First-principles data

[r²SCAN + SOC] tetragonal HfZnN2 (I-42d), p-type transport: S at carrier concentration 1e+18 cm⁻³ and T = 900 K = 843 uV/K, S at carrier concentration 1e+19 cm⁻³ and T = 900 K = 645 uV/K, S at carrier concentration 1e+20 cm⁻³ and T = 900 K = 446 uV/K, S at carrier concentration 1e+21 cm⁻³ and T = 900 K = 250 uV/K
[r²SCAN+rVV10 and r²SCAN] orthorhombic MgCaBaSbP (Cmc21): Fröhlich polaron constant α of conduction electrons = 0.888, polaronic binding energy of a conduction electron = 23 meV, polaronic electron mass = 0.42 m0, dimensionless Fröhlich hole–phonon coupling constant = 1.15, binding energy of the hole polaron = 29 meV, hole polaron effective mass = 0.74 m0
[HSE06 + SOC] monoclinic BiNa3O4 (P2/c), n-type carriers: peak relaxation-time-normalized power factor at 300 K = 2.6 ×10¹⁰ W/(m K² s), peak relaxation-time-normalized power factor at 600 K = 7.2 ×10¹⁰ W/(m K² s), peak relaxation-time-normalized power factor at 900 K = 13 ×10¹⁰ W/(m K² s)
[r²SCAN + SOC] monoclinic YSbS3 (P21/m), p-type transport (remark: The undoped crystal's own electrons and holes change the coefficient by 10 μV/K or more up to 10¹⁸ per cm³ at 900 K, and the second set's often at heavier doping and lower temperature too. Those values hang on the gap, and on giving electrons and holes the same relaxation time. r2SCAN usually makes a gap too narrow. HSE06 gives these bands a gap of 1.36 eV): peak relaxation-time-normalized power factor at 300 K = 7.7 ×10¹⁰ W/(m K² s), peak relaxation-time-normalized power factor at 600 K = 18 ×10¹⁰ W/(m K² s), peak relaxation-time-normalized power factor at 900 K = 27 ×10¹⁰ W/(m K² s)